First-principles data

Q: What does r2SCAN meta-GGA give for Ra5CmO6 (C2/m, #12)?
A: The Cm-site μ_spin magnitude (incl. SO coupling) is 6.27 μ_B.

Q: What does r2SCAN+U give for CsTlPuO4 (Imma)?
A: The unsigned on-site spin magnetic moment (Pu, w/ SOC) is 1.78 μ_B.